Calculated properties

Compound & Symmetry & Theory & Result \\
\hline
Nb2AuC & R-3m & SOGGA & calculated band-gap energy 0.00 eV \\
rhombohedral Zn2Mg3Se5 & No. 166 & PBEsol+U & electron band mass 0.23 m_0 \\
NbPt & P4/mmm & DFT-HSE06 & volume 16.0 A^3/atom \\
monoclinic W2VCN2 & No. 5 & PET-OMAD-S (machine-learned potential) & minimum optical phonon frequency ω_min at the Γ point (imaginary modes negative) 219.3 1/cm \\